Simulation summary

alpha-aluminum(III) oxide (R-3c, rhombohedral), C replacing Al paired with an Al monovacancy, charge -1, spin 1/2, about C1 symmetry, nucleus: Al with 6 O at 1.84 to 1.98 Å, 1.87 Å from the atom with the most spin / hybrid DFT (HSE06) (remark: the isotropic part lacks core polarization) / smallest-magnitude principal component of A(²⁷Al): -16.4 MHz / ²⁷Al principal hyperfine constant Aii (middle in magnitude): -20.4 MHz / principal ²⁷Al hyperfine coupling of largest magnitude: -20.7 MHz
AlN (aluminium nitride), N-on-Al antisite, charge +3, spin 1/2, about Cs symmetry, nucleus: Al with 4 N at 1.88 to 1.91 Å, 4.77 Å from the atom with the most spin, mean of 2 alike / hybrid DFT (HSE06) (remark: the isotropic part lacks core polarization) / smallest-magnitude principal component of A(²⁷Al): 0.82 MHz / ²⁷Al principal hyperfine constant Aii (middle in magnitude): 0.92 MHz / principal ²⁷Al hyperfine coupling of largest magnitude: 1.51 MHz